With DFT-r2SCAN, we obtain for an O atom (bonded to 4 In; 3.34 Å from the defect) at interstitial H (charge -1; as a hydroxyl; nearest metals Zn at 2.5 Å, In at 2.7 Å, In at 2.9 Å, In at 2.9 Å and In at 3.1 Å) in In-Zn-O in the amorphous phase (In:Zn at. ratio 5:1) (remark: not checked against measurements; a learned potential made the glass; it may ionize in a larger cell; metals trap two of the electrons, and in HSE06 such forms are almost never as stable as charge +1; includes a lasting rearrangement of the glass; without the cell's charged background, about 0.2 eV higher per unit of positive charge; with the core hole its sign may differ) an initial-state O 1s binding-energy shift (relative to its element's mean in the defect-free film) of -0.26 eV and an initial-state O 1s binding-energy shift (relative to the same atom without the defect) of -0.02 eV.

Calculations on an O atom (bonded to 1 In, 1 Ga and 1 Zn at 1.85 to 2.05 Å) in amorphous In-Ga-Zn oxide (In:Ga:Zn = 1:3:2) (defect-free, quenched sample 8) with r2SCAN with semicore states (remark: such values missed their lab check; a learned potential made the glass) yield a quadrupole coupling C_Q of ¹⁷O of 4.97 MHz.

With r2SCAN ΔSCF on r2SCAN+rVV10 geometries, we obtain for a surface Ga atom (bonded to 3 As, and to N of the adsorbate; 0.4 Å below the adsorbate-free surface's top heavy atom) beside the adsorbed product of the step N2H4 → NHNH2* + H* (N2H4 dissociates at a bond to H) on pristine GaAs(110) (coverage 0.74 × 10¹⁴ cm⁻²) (remark: its lab check passed, but had no case like this; its calibration, in a metal, may not carry over; the product may have lower forms) a core-level Ga 2p3/2 binding energy (from the vacuum level of the adsorbate-free surface, calibrated to one measured line) of 1122.15 eV.

Calculations on a Ga atom (bonded to 5 O; 3.99 Å from the defect) at an O vacancy holding one H (charge +1; as H on metal; the missing O was bonded to 3 In and 1 Ga; nearest metals In at 2.5 Å, In at 2.5 Å, In at 2.7 Å, Ga at 2.7 Å and In at 3.0 Å) in In-Ga-O in the amorphous phase (In:Ga at. ratio 1:1) with DFT-r2SCAN (remark: such values missed their lab check; a learned potential made the glass; includes a lasting rearrangement of the glass) yield a quadrupole coupling C_Q of ⁷¹Ga of 18.0 MHz and a field-gradient asymmetry η of 0.39.

With r2SCAN with HSE06 band edges, we obtain for an interstitial K atom in cubic scandium oxide (Ia3̄) (remark: the carriers may be the host's own; a lower state may be missing; a further charge may be stable) a highest stable charge of 1 e and a lowest stable charge of 0.00 e.

With HISS, we obtain for Ti on Hf's site in HfSiO4 (I41/amd) (net spin 0 μB at charge 0 and 1 μB at charge -1) (remark: this method missed its lab check) a transition level above valence band (0/-1) of 3.91 eV and a transition level below conduction band (0/-1) of 4.29 eV.

Calculations on Zn2SnO4 (P4122) with Sb on 6.25% of the Zn sites (1.5×10²¹ cm⁻³) (periodic array of neutral dopants, site beside 4 O, at the undoped r2SCAN lattice, site symmetry 2, no spin-orbit coupling) with DFT-r2SCAN (remark: the same calculation in HSE06 missed its lab check) yield an optical effective mass along c (undoped host with as many electrons in rigid bands) of 0.465 m_e and an optical effective mass perpendicular to c (undoped host with as many electrons in rigid bands) of 0.474 m_e.

Calculations on B₂H₆/GaN(0001) with OH and H₂O on the top-layer Ga atoms in a 3:1 ratio (coverage 0.95 per nm², reacted: split into B2OH6 (with OH from the surface, unbound) and H (on Ga), 1 B-H bond opened) with HSE06-D3//r2SCAN+rVV10 (remark: not checked against measurements; the slab has an unscreened polarization field; the surface is metastable, as it has a lower form; other products may be lower) yield a reactive adsorption energy from the gas (negative if exothermic) of -0.89 eV.

Calculations on an isolated Pt adatom at the B-type step (triangular microfacet) on Hf(0001) with transition-state theory on r2SCAN+rVV10 with PBEsol's prefactor (remark: this method missed its lab check on barriers; the slab's magnetism may be an artefact; the prefactor is assumed, and may be tenfold off) yield a rate per path of descending the step by exchange (25 °C) of 0.41 s⁻¹, a rate per path of descending the step by exchange (100 °C) of 150 s⁻¹, a rate per path of descending the step by exchange (250 °C) of 120000 s⁻¹ and a rate per path of descending the step by exchange (400 °C) of 4.8e+06 s⁻¹.

Calculations on Sc at the Cu(111)/β-Si₃N₄(0001) coincidence interface (one solute per 0.50 nm² of interface, lattice-matched at 9:1 surface cells with a 0° twist, mismatch strain of -0.3% and -0.3% taken up by Si₃N₄) with DFT-r2SCAN (remark: not checked against measurements; an idealized interface, with no sites tried inside the Si3N4; the conductor would break within itself first; the fracture surfaces are metastable; includes a transfer of charge that parted faces wouldn't have) yield a free-surface segregation energy from a substitutional site in bulk Cu (negative if bound) (solute on the Si3N4 fracture surface) of -2.62 eV.

With DFT-HSE06, we obtain for a Sb-on-S substitution in Ge₄Se₃S (P1̄) (ordered alloy) (remark: a further charge may be stable; not checked against measurements) a highest stable charge of 0.00 e and a lowest stable charge of -1 e.

Calculations on gaseous Sn(iPr)(NMe2)2 (name: bis(dimethylamido)(isopropyl)tin) with binary-encounter-Bethe (BEB) theory on Hartree-Fock orbitals with an ωB97M-V threshold (remark: this method missed its lab check) yield a peak total electron-impact ionization cross section of 27.7 Å².

With HSE06-D3(BJ)//r2SCAN+rVV10, we obtain for the reaction Cl(g) + H* → HCl(g) (abstraction by a radical) at a surface Ge atom on Ge(110):H (cell cross-section 1.36 nm² parallel to the surface) (remark: r2SCAN+rVV10 missed its lab check on barriers; no saddle was found) an overall barrier (largest rise from any state to a later one, desorption included) of 0.26 eV.

Calculations on Ca on Ga's site next to a vacancy of Ga in β-Ga2O3 (C2/m) (charge -1, spin 1/2, on the Ga site with 4 O at a mean 1.84 Å and the Ga site with 6 O at a mean 2.00 Å, about C1 symmetry, nucleus: Ga with 4 O at 1.83 to 1.85 Å, 3.96 Å from the atom with the most spin) with PBEsol on HSE06 geometries yield a quadrupole coupling eQVzz/h of ⁶⁹Ga of 16.6 MHz and a net spin on the atom (in its Voronoi cell) of 0.002 electrons.

Calculations on V substituting for Si at the Si core of an intrinsic (vacancy-type) Frank partial in silicon carbide (SiC) (P6₃mc) (4H polytype, b = 1/4[0001], u = ⟨11-20⟩, stacking-fault plane (0001), lowest-energy core model found, linear defect density 1 per 12.3 Å) with HSE06 on r2SCAN geometries (remark: not checked against measurements) yield a most stable charge state (at the core, Fermi level at mid-gap) of 0.00 e, a most stable charge state (in the bulk, Fermi level at mid-gap) of 0.00 e, a transition level above the bulk valence band (+1/0, at the core) of 0.99 eV, a transition level above the bulk valence band (0/-1, at the core) of 1.84 eV, a transition level above the bulk valence band (+1/0, in the bulk) of 1.05 eV and a transition level above the bulk valence band (0/-1, in the bulk) of 1.96 eV.

With HSE06 on r2SCAN geometries, we obtain for an O atom (bonded to 2 Ga and 1 Zn; 3.31 Å from the defect) at an O vacancy holding one H (charge +1; as H on metal; the missing O was bonded to 2 Ga and 1 Zn; nearest metals Ga at 1.6 Å, Zn at 2.3 Å, Ga at 2.8 Å, Ga at 2.8 Å and Ga at 3.2 Å) in Ga-Zn-O in the amorphous phase (Ga:Zn at. ratio 5:1) (remark: such values missed their lab check; a learned potential made the glass) a quadrupole coupling C_Q of ¹⁷O of 6.06 MHz.

Calculations on a C atom (in a molecule with no bond to the surface; bonded to 3 H and C; one of 4 alike) of intact adsorbed SiH3(NiPr2) on amorphous InGaZnO4 with 6.9 OH per nm² (coverage 0.86 per nm²) with PBEsol ΔSCF on r2SCAN+rVV10 geometries (remark: its lab check passed, but had no case like this; one small patch, and a learned potential made the glass; the surface is metastable, as it has a lower form) yield a core-level C 1s binding energy (from the vacuum level of the adsorbate-free surface, calibrated to one measured line) of 289.61 eV.

Calculations on Mg/Hf co-substituted wurtzite AlN with cation-site fractions of 16.7% Mg and 16.7% Hf ((0001)-oriented film at -2% biaxial strain, single Al₃₂Mg₈Hf₈N₄₈ special quasirandom structure, lowest unconstrained polarization-switching path found for 48 formula units) with r2SCAN+rVV10 yield a volume per cation site (at the transition state) of 22.80 Å³, a c/a ratio (at the transition state) of 1.651 and a computed band gap (at the transition state) of 2.73 eV.

With r2SCAN ΔSCF on r2SCAN+rVV10 geometries, we obtain for a surface O atom (bonded to 3 Zr, and to Zr of the adsorbate; 1.9 Å below the adsorbate-free surface's top heavy atom) beside the adsorbed product of the step O-H* + (O)2Zr(NMe2)2* → (O)3Zr(NMe2)* + HNMe2 (earlier: Zr(NMe2)4 binds at O-H and loses NMe2 as HNMe2, then the grafted group loses NMe2 as HNMe2 to another O-H) on hydroxylated monoclinic ZrO₂(1̄11) surface (4.5 bridging OH/nm²) (coverage 0.75 × 10¹⁴ cm⁻²) (remark: its lab check passed, but had no case like this; the product may have lower forms) a core-level O 1s binding energy (from the vacuum level of the adsorbate-free surface, calibrated to one measured line) of 534.10 eV, a core-level O 1s binding-energy shift (relative to the substrate's own line) of -0.56 eV, an initial-state part of the O 1s shift (relative to the substrate's own line) of -0.50 eV and a final-state (screening) part of the O 1s shift (relative to the substrate's own line) of -0.06 eV.

Calculations on an In atom (with a share of the trapped electrons; neighbours O at 2.11, 2.21, 2.29 and 2.35 Å; nearest metal Zn at 2.64 Å; 1.54 Å from the defect) at an O vacancy (charge 0; the missing O was bonded to 2 In and 2 Zn; nearest metals In at 1.5 Å, Zn at 1.9 Å, Zn at 2.4 Å, In at 2.5 Å and Zn at 2.9 Å) in In-Zn-O in the amorphous phase (In:Zn at. ratio 1:2) with r2SCAN ΔSCF (remark: not checked against measurements; a learned potential made the glass; includes a lasting rearrangement of the glass) yield a core-level In 3d binding-energy shift (relative to its element's mean in the defect-free film) of -0.32 eV.

Calculations on F_O in amorphous In-Ga-Zn-O (In:Ga:Zn = 1:1:2) (on O site, pre-defect bond distances 1.97 Å to Zn and 2.12/2.17/2.30 Å to In, EC − EF = 0, w.r.t. ½F₂ and ½O₂) with DD-PBE0 (remark: a learned potential made the glass; not checked against measurements; one site in one model) yield a formation energy (charge +1) of -0.12 eV.

Calculations on N trapped at a vacancy in Os (P63/mmc) with PBEsol on rescaled r2SCAN geometries (remark: not checked against measurements) yield a log10 of the vacancies per host atom needed to trap half of the N (100 °C) of -31.9, a log10 of the vacancies per host atom needed to trap half of the N (400 °C) of -17.9 and a log10 of the vacancies per host atom needed to trap half of the N (800 °C) of -11.4.

With rev-vdW-DF2//r2SCAN+rVV10, we obtain for the removal of one surface atom as Ta(g) on clean Ta(110) surface after uptake of 1.1 O atoms/nm² (simulation cell with a 0.92 nm² cross-section parallel to the surface) (remark: not checked against measurements; an upper bound) a removal energy (at the easiest site found, with any ligands taken from the surface) of 9.27 eV.

With r2SCAN+rVV10, we obtain for a Cl atom (in Cl4MoO; bonded to Mo) of reacted MoOCl4 (split into Cl4Mo (on N and Ta) and O (on Ta)) on clean cubic TaN(100) in a distorted geometry (coverage 0.65 × 10¹⁴ cm⁻²) (remark: the thin slab distorts; the surface is metastable, as it has a lower form; other products may be lower) a bond length Cl-Mo of 2.38 Å and a height above the adsorbate-free surface's top heavy atom of 3.9 Å.